Crystal  Space group  Case  Functional  Remark  Lowest of the three principal elastic dipole components, charge -1, Fermi level pinned to the VBM (positive = lattice dilation) [eV]  Middle of the three eigenvalues of the elastic dipole P, charge state q = -1, Fermi level pinned at the VBM, P > 0 for expansion [eV]  Largest principal elastic dipole component, q = -1, Fermi level referenced to and set at the VBM (positive sign for lattice dilation) [eV]
wurtzite AlN  P63mc  Y on Al's site next to interstitial N, in its lowest form at each charge  DFT-r2SCAN  not checked against measurements  11.8  39.9  40.2